## (0001) face of beta-Si<sub>3</sub>N<sub>4</sub> carrying 6.0 NH<sub>2</sub> and 6.0 NH groups per square nanometer, etch step (*N)HfF3 + HF(g) + H2O(g) → *NH + HfF4(g) + H2O(g) (HF breaking the last Hf-N back bond, with H2O as the proton's relay; once the site has reacted with 2 HF; Hf in place of the reacting Si atom; the site also has a dative bond to *NH2), simulation cell of 1.50 nm²
HSE06-D3(BJ)//r2SCAN+rVV10 results
remark: not checked against measurements
E<sub>coads</sub> (both molecules before reaction, negative when bound): -1.45 eV
ΣE(isolated products) − ΣE(isolated reactants): 0.66 eV
relative energy of the adsorbed product state (separated reactants = 0): -1.88 eV
desorption energy E<sub>des</sub> of both gas-phase products: 2.54 eV

## α-cristobalite SiO2(101) with 4.9 single silanols per nm², etch step (*CH2)(*O)2SiF + HF(g) + NH3(g) → (*O)2SiF2 + *CH3 + NH3(g) (HF breaking the Si-C back bond, with NH3 as the proton's relay; CH2 in place of one of the site's O neighbours), 1.63 nm² cell
RPBE//r2SCAN+rVV10 results
remark: not checked against measurements
E<sub>coads</sub> of both molecules before reaction (negative if bound): -0.92 eV
energy change of reaction, separated reactants to products after desorption: 0.23 eV
reaction energy with products still adsorbed, relative to the separated reactants: -0.04 eV
energy to desorb the gaseous product: 0.27 eV